HSE06 gives the Si(111)/SiO2 interface structure (heterointerface 1) (remark: one small model of the interface; this method missed its lab check) a valence band edge of Si relative to that of amorphous SiO2 of 3.50 eV and a conduction-band discontinuity ΔEc, amorphous SiO2 minus Si of 2.85 eV. r2SCAN+rVV10 predicts that the ZrSe2(1L)/In2S3(1L) stack (polar In2S3, α-In2Se3 prototype) (1×1-on-1×1 interface, polar layer strained to the common lattice, its dipole oriented away from the ZrSe2 adjoining its hexacoordinate side) (remark: not checked against measurements) has a valence band discontinuity (Ev of ZrSe2 minus Ev of the polar layer) of 1.272 eV, a ZrSe2 VB edge position relative to E_vac below the polar layer of -4.396 eV, a ΔEC (ZrSe2 − polar layer) of 0.343 eV and an E_CBM(ZrSe2) − E_vac(below the polar layer) of -3.582 eV. TASK predicts that a stack of SiO2 on 3C-SiC(001) (heterointerface 1) (remark: one small model of the interface; the same calculation in HSE06 missed its lab check) has a valence band offset (VBM of 3C-SiC less that of amorphous SiO2) of 1.98 eV and a conduction band offset (CBM of amorphous SiO2 less that of 3C-SiC) of 4.53 eV.